orthorhombic CaO8TeZr2 in Cmmm, substitutional N on the O site (N_O), Wyckoff 4j, (x, y, z) = (0, 0.28, 0.5), defect E_f minimized over growth conditions
functional: r²SCAN with HSE06 band edges
defect formation energy at mid-gap: 4.33 eV